[rev-vdW-DF2] dissociation of adsorbed SiHCl into SiH* and Cl* on Si-terminated Mo₃Si(110) (remark: not checked against measurements): reaction energy with each species adsorbed separately = 0.05 eV
[HSE06-D3(BJ)//r²SCAN+rVV10] amorphous Ta₂O₅ with 4.7 OH/nm², reaction O-[C5H13O2Si]* + Hf(NMe2)4 → O-Hf(NMe2)3* + [C5H13O2Si]NMe2 (Hf(NMe2)4 = tetrakis(dimethylamido)hafnium) at a full inhibitor layer of trimethoxy(propyl)silane (bound by Si(nPr)(OMe)3 + H* → SiC5H13O2* + CH4O; 1.6 per nm²), surface cell area 1.27 nm² (remark: not checked against measurements; one patch of a glass that a learned potential made; other bonds change too; the slab has a lower form): final-state energy with products adsorbed, relative to reactants at infinite separation = -0.51 eV
[RPBE//rev-vdW-DF2] the reaction Mo(NH)(OH)* → Mo(OH)N* + H* on Mo/N-terminated β-Mo2N(001) (remark: this method puts whole depositions too far uphill): reaction energy with each species adsorbed separately = 0.21 eV
[rev-vdW-DF2//r²SCAN+rVV10] pristine Mo(110), reaction MoO2Cl2 → MoO2Cl* + Cl* at a full inhibitor layer of (dimethylamino)trimethylsilane (bound by SiMe3(NMe2) → SiC5H14N* + ½ H2; 2.0 per nm²), less one molecule per cell,, surface cell area 1.54 nm² (remark: not checked against measurements): final-state energy with products adsorbed, relative to reactants at infinite separation = -4.91 eV
[RPBE//rev-vdW-DF2] reaction H2* + F* → HF* + H* on Si-terminated MnP-type RhSi(011) (axes b < a < c) (remark: not checked against measurements): reaction energy with each species adsorbed separately = 1.05 eV
[optB88-vdW//rev-vdW-DF2] elementary step H₂O* + Cl* → HCl* + OH* on Al/Rh-terminated RhAl(110) (remark: not checked against measurements): reaction energy with each species adsorbed separately = 0.81 eV
[PBE0-D3(BJ) on r²SCAN+rVV10 geometries] hydrogenated amorphous silicon carbonitride (a-SiCN:H, 39 at.% H, Si₃₆N₂₂C₂₈H₅₄ cell), reaction Si-CH3 + CH3OH → Si-OCH3 + CH4 of one molecule with one Si-CH3 bond, a single 1.86 Å bond, picked for its low TS energy, between the attacked Si (bound to 2 N, 2 C) and the leaving C (bound to 3 H, 1 Si, angles to the bond 110°, 111°, 112°) (remark: the same calculation in r2SCAN+rVV10 missed its lab check on reaction energies; the glass is a bond-switching model): reaction energy E_rxn (w.r.t. the isolated molecule and bare glass, by-product outgassed, negative if downhill) = -1.22 eV
[RPBE//rev-vdW-DF2] reaction Al(acac)(CH3)* → Al(acac)* + CH3* on Al/Sc-terminated Al3Sc(111), acac: acetylacetonate (remark: this method puts whole depositions too far uphill): reaction energy with each species adsorbed separately = -0.05 eV